compound & system & theory & remark & reaction threshold energy from thermochemistry at 0 K [eV] \\
\hline
gas-phase dissociative electron attachment e⁻ + C6H5Cl → C6H4Cl⁻ (SMILES Clc1[c]cccc1) + H & parent molecule: chlorobenzene & ωB97M-V//ωB97X-D3(BJ) & not checked against measurements & 3.13 \\